crystal; system; method; remark; result
bare α-Al2O3(0001); ordered monolayer of the thiol C18H38S (R-SH → RS* + H*, R = octadecyl, H* on a surface anion), 2.56 molecules per nm², 1 per cell; rev-vdW-DF2; "this kind of calculation missed its lab check; such changes were mostly too negative"; ΔWF upon coating (vacuum-level offset, band bending not included) 0.81 eV
bare TiC(100) surface; ordered monolayer of the thiol C6H6S (R-SH → RS* + ½ H2, R = phenyl), 3.57 molecules per nm², 1 per cell; r²SCAN+rVV10 on rev-vdW-DF2 geometries; "this kind of calculation missed its lab check; such changes were mostly too negative"; work function change upon coating -1.70 eV
(111) face of bare nickel; ordered monolayer of the thiol C11H25NS (R-SH → RS* + ½ H2, R = 11-aminoundecyl), 4.81 molecules per nm², 1 per cell; rev-vdW-DF2; "this kind of calculation missed its lab check; such changes were mostly too negative"; work function change upon coating -2.39 eV
bare Ag(111); ordered monolayer of the carboxylic acid C12H24O3 (R-COOH → RCOO* + ½ H2, R = 11-hydroxyundecyl), 3.97 molecules per nm², 2 per cell; BEEF-vdW on rev-vdW-DF2 geometries; "this kind of calculation missed its lab check; such changes were mostly too negative"; work function change upon coating -0.30 eV
bare wurtzite ZnO(10-10); ordered monolayer of the carboxylic acid C11H5F17O2 (R-COOH → RCOO* + H*, R = 1H,1H,2H,2H-perfluorodecyl, H* on a surface anion), 1.99 molecules per nm², 1 per cell; optB88-vdW on rev-vdW-DF2 geometries; "this kind of calculation missed its lab check; such changes were mostly too negative"; ΔWF upon coating (vacuum-level offset, band bending not included) -0.35 eV
bare RuAl(110) surface; ordered monolayer of the carboxylic acid C3H6O2 (R-COOH → RCOO* + ½ H2, R = ethyl), 3.19 molecules per nm², 2 per cell; optB88-vdW on rev-vdW-DF2 geometries; "this kind of calculation missed its lab check; r2SCAN+rVV10's magnetism here may be an artefact; such changes were mostly too negative; noisy by about 0.05 eV"; work function change upon coating -1.01 eV
(0001) face of bare cobalt; ordered monolayer of the phosphonic acid C11H26NO3P (R-PO(OH)2 → RPO3H* + ½ H2, R = 11-aminoundecyl), 3.81 molecules per nm², 1 per cell; optB88-vdW on rev-vdW-DF2 geometries; "this kind of calculation missed its lab check; such changes were mostly too negative; noisy by about 0.05 eV"; work function change upon coating -2.40 eV
bare Au(111); ordered monolayer of the amine C6H7N (R-NH2 → RNH2*, R = phenyl), 3.43 molecules per nm², 1 per cell; BEEF-vdW on rev-vdW-DF2 geometries; "this kind of calculation missed its lab check; such changes were mostly too negative; without the herringbone reconstruction"; work function change upon coating -1.42 eV
(100) face of bare copper; ordered monolayer of the carboxylic acid C13H10O2 (R-COOH → RCOO* + ½ H2, R = biphenyl-4-yl), 3.94 molecules per nm², 2 per cell; BEEF-vdW on rev-vdW-DF2 geometries; "this kind of calculation missed its lab check; such changes were mostly too negative"; work function change upon coating -1.26 eV
bare rutile SnO2(110); ordered monolayer of the carboxylic acid C3H6O2 (R-COOH → RCOO* + H*, R = ethyl, H* on a surface anion), 3.11 molecules per nm², 2 per cell; rev-vdW-DF2; "this kind of calculation missed its lab check; sensitive to the slab's thickness; such changes were mostly too negative"; ΔWF upon coating (vacuum-level offset, band bending not included) -1.95 eV
bare monoclinic ZrO2(-111); ordered monolayer of the thiol C6H5F9S (R-SH → RS* + H*, R = 1H,1H,2H,2H-perfluorohexyl, H* on a surface anion), 3.38 molecules per nm², 3 per cell; r²SCAN+rVV10 on rev-vdW-DF2 geometries; "this kind of calculation missed its lab check; such changes were mostly too negative; protons moved, so the layer isn't quite the equation's product"; ΔWF upon coating (vacuum-level offset, band bending not included) 0.19 eV
bare NiAl(110); ordered monolayer of the carboxylic acid C9H18O2 (R-COOH → RCOO* + ½ H2, R = octyl), 3.46 molecules per nm², 2 per cell; optB88-vdW on rev-vdW-DF2 geometries; "this kind of calculation missed its lab check; such changes were mostly too negative; noisy by about 0.05 eV"; work function change upon coating -1.58 eV
bare (010) facet of the β polymorph of Ga2O3; ordered monolayer of the alcohol C12H26O (R-OH → RO* + H*, R = dodecyl, H* on a surface anion), 4.37 molecules per nm², 3 per cell; BEEF-vdW on rev-vdW-DF2 geometries; "this kind of calculation missed its lab check; such changes were mostly too negative"; ΔWF upon coating (vacuum-level offset, band bending not included) -1.75 eV
bare TiN(100) surface; ordered monolayer of the carboxylic acid C7H5F9O2 (R-COOH → RCOO* + ½ H2, R = 1H,1H,2H,2H-perfluorohexyl), 2.8 molecules per nm², 1 per cell; optB88-vdW on rev-vdW-DF2 geometries; "this kind of calculation missed its lab check; such changes were mostly too negative; noisy by about 0.05 eV"; work function change upon coating 0.77 eV
bare GaN(10-10) surface; ordered monolayer of the sulfonic acid C8H18O3S (R-SO3H → RSO3* + H*, R = octyl, H* on a surface anion), 2.43 molecules per nm², 2 per cell; optB88-vdW on rev-vdW-DF2 geometries; "this kind of calculation missed its lab check; such changes were mostly too negative"; ΔWF upon coating (vacuum-level offset, band bending not included) -0.10 eV
bare Ir(111); ordered monolayer of the amine C12H27N (R-NH2 → RNH2*, R = dodecyl), 3.93 molecules per nm², 1 per cell; rev-vdW-DF2; "this kind of calculation missed its lab check; such changes were mostly too negative"; work function change upon coating -3.12 eV